First-principles data

Formula	Space group	System	Theory	Remark	Result
NbRh	P4/mmm	+3.6% shear strain between [100] and [001]	optB88-vdW	without LO-TO splitting	top optical phonon 218 cm-1
B4N2AsP	Pm	-	DFT-r2SCAN	-	energy of formation -0.17 eV/atom
In5Sb3As2	C2	-	DFT-r2SCAN	without LO-TO splitting	top optical phonon 209 cm-1
HgAl2SnBr4	C2/m	-	DFT-HSE06	-	theoretical band gap 0.00 eV